Calculated properties

| Formula | Symmetry | System | Theory | Remark | Result |
|---|---|---|---|---|---|
| TaTiWMo$_5$ | No. 131 | - | HSE06 | - | density of states within about 0.4 eV of the Fermi level 0.531 states/eV per atom |
| In$_2$Al$_2$NP$_3$ | No. 156 | (11$\bar{2}$0) surface, d$_{slab}$ = 9.6 Å | HSE06 | - | electron affinity 4.11 eV |
| RuRh$_2$Co | No. 123 | (110) surface, d$_{slab}$ = 3.7 Å | r2SCAN | - | net magnetic moment 1.03 μB/atom |
| Ca$_6$AuSb$_2$ | No. 189 | (10$\bar{1}$0) surface, d$_{slab}$ = 7.1 Å | HISS | doubtful: it includes the strain energy of another functional's geometry | surface energy 0.58 J/m2 |
| V$_5$B$_6$ | No. 65 | Fe$_{\mathrm{V}}$ (site 2 of 3), 1/20 substitution | PBEsol | - | substitution energy 1.44 eV |
| Tl$_2$ZrS$_3$ | No. 11 | - | r2SCAN+rVV10 | - | calculated widest gap near the Fermi level 1.023 eV; calculated gap between filled and empty levels 1.023 eV |
| FrAg2CuSe2 | C2/m | Mg substituting for Ag, 1 in 8 | r2SCAN | - | lattice constant a 9.497 Å; lattice constant b 5.978 Å; lattice constant c 7.196 Å; mean distance from the doped site to its 6 nearest neighbours 2.784 Å; change in volume per atom 1.122 % |
| ordered CaS$_{0.8}$Se$_{0.2}$ | No. 12 | (100) surface, d$_{slab}$ = 11.6 Å | PBEsol | - | ionization energy 3.73 eV |